First-principles data

crystal; case; theory; remark; result
gas-phase Co(acac)2 + CH3 -> Co(CH3C(O)CHC(CH2)O)(acac) + CH4; acac: acetylacetonate; ωB97X-D3(BJ); -; "reaction entropy at 298 K and 1 bar -5.4 J/(mol K); zero-point contribution to the reaction enthalpy 5.0 kJ/mol"
W(CO)6 on unpassivated, bare Ti(0001); non-dissociative adsorption, θ = 0.84 nm⁻²; r2SCAN+rVV10; "may include a change of the slab's magnetic state; the slab's magnetism is unchecked; the slab's magnetism is probably much exaggerated; some Bader basins are ill defined"; net Bader charge on the adsorbate -6.81 e
Rh(CH2CHCH2)3 adsorbed on Rh(111); -; optB88-vdW//rev-vdW-DF2; the same calculation in rev-vdW-DF2 missed its lab check on binding energies; "harmonic free energy of adsorption at 10 Pa (200 °C) -0.55 eV; harmonic free energy of adsorption at 10 Pa (300 °C) -0.27 eV; harmonic free energy of adsorption at 10 Pa (400 °C) 0.01 eV"
C diffusion along the coincidence interface of Rh(111) with two sheets of graphene; graphene strained by -1.6% and -1.6% to fit a 13:16 surface-cell match at 13.9° rotation; RPBE+D4; "the same calculation in r2SCAN missed its lab check; an idealized interface; its electronic state is unsure; its dispersion energy is unsure"; segregation energy from its most stable site in bulk Rh (negative if bound) -0.36 eV
near-interface Si vacancy, HfO2/SiO2 on (110) Si; 2.7 Å into the Si from interface 4, the lower (110) face of Si against SiO2, at a site bonded to 4 Si; r²SCAN; "one site in one model; a nearby site is lower; a lower state of another sort isn't counted; the same calculation in HSE06 missed its lab check"; transition level above valence band of Si (0/-1) 0.47 eV
AlN(10-10) with each topmost Al capped by one NH2 and each topmost N by one H; etch step *Al + *NH + HF(g) + HF(g) → *Al-F + *NH-H + HF(g) (HF splitting its H-F bond over Al and NH, with a second HF as the proton's relay), simulation box with 0.93 nm² in-plane area; r2SCAN+rVV10; "other bonds change too; the saddle covers only a later part of the step"; "zero-point correction to the activation barrier (from the start of the path) 0.02 eV; zero-point correction to the transition-state energy (relative to the separated reactants) 0.20 eV"
cubic BN (F-43m) doped with Si on 3.12% of the N sites (2.7×10²¹ cm⁻³); periodic impurity array (q = 0), undoped r2SCAN latt. params., site sym. 3m, w/o SOC; r²SCAN; "not checked against measurements; another form is close in energy, and other methods may prefer it"; "band velocity relative to the undoped band's (corrected for the array's band folding, valence band, at the level that one hole per dopant would reach) 0.81; spectral weight kept by the unfolded band (valence band, at the level that one hole per dopant would reach) 66 %; share of the band on Si (valence band, at the level that one hole per dopant would reach) 1.4 %; share of the band on the replaced atom before doping (valence band, at the level that one hole per dopant would reach) 2.6 %"
single Ne atom on free-standing monolayer h-BN with a four-atom hole (one N and its three neighbours) whose 6 edge atoms are each terminated by one H; TS geometry for crossing the membrane; r2SCAN+rVV10; -; widening of the opening (mean in-plane move of the nearest N atoms away from the guest) 0.03 Å
a-InZnO (In:Zn = 5:1); "In atom (bonded to 5 O; 3.41 Å from the defect) at interstitial H (charge -1; as H on metal; nearest metals Zn at 1.8 Å, In at 2.0 Å, In at 3.3 Å, In at 3.3 Å and In at 3.4 Å)"; r²SCAN; "such values missed their lab check, which had only other elements; a learned potential made the glass; usually not the lowest form at this charge"; "quadrupole coupling C_Q of ¹¹⁵In 225 MHz; field-gradient asymmetry η 0.59"
2H-WS2; V_W–C_S, 2H polytype, at the measured lattice, charge 0, C1 symmetry, local vibrational mode: the 3rd highest of 6; r²SCAN; -; "isotope shift of the harmonic wavenumber (¹³C in place of ¹²C at the defect's C) -15.2 cm-1; isotope shift of the harmonic wavenumber (³⁴S in place of ³²S at an S 1.79 Å from the defect's C) -1.3 cm-1"
Hf(CH3O)3(OH) + H2O → Hf(CH3O)2(OH)2 + CH3OH (gas-phase protonolysis); -; PW6B95-D3(BJ)//ωB97X-D3(BJ); the same calculation in ωB97M-V missed its lab check on transition metals' reaction enthalpies; reaction enthalpy at 298 K 9.5 kJ/mol
P monomer on Zr(0001); -; transition-state theory on RPBE with PBEsol's prefactor; "the same calculation in r2SCAN+rVV10 missed its lab check on barriers; the program warned about an electronic state; the slab's magnetism may be an artefact"; "rate per path of hopping in the easiest direction (25 °C) 1.9e+10 s⁻¹; rate per path of hopping in the easiest direction (100 °C) 6.1e+10 s⁻¹; rate per path of hopping in the easiest direction (250 °C) 2.3e+11 s⁻¹"